Computed values

Q: What does r2SCAN+rVV10 give for monolayer NbOBr<sub>2</sub> in the NbOI<sub>2</sub> structure (at -2% strain along the halogen-bridged axis with the other axis held, uniform polarization reversal at fixed lattice, s is the path length over all atoms) (remark: not checked against measurements)?
A: The polar displacement of the metals along the metal-oxygen chain axis at s = 0.04 Å is 0.10 Å, the polar displacement of the metals along the metal-oxygen chain axis at s = 0.09 Å is 0.08 Å, the polar displacement of the metals along the metal-oxygen chain axis at s = 0.14 Å is 0.05 Å, the polar displacement of the metals along the metal-oxygen chain axis at s = 0.2 Å is 0.01 Å and the polar displacement of the metals along the metal-oxygen chain axis at s = 0.25 Å is 0.00 Å.